Simulation summary

According to HSE06 on r²SCAN geometries, a Ga atom (bonded to 4 O at 1.83 Å) in amorphous InGaZnO4 of low density (5.53 g/cm³) (defect-free, quenched sample 8) (remark: such values missed their lab check; a learned potential made the glass) has a ⁷¹Ga quadrupolar coupling constant C_Q of -12.5 MHz.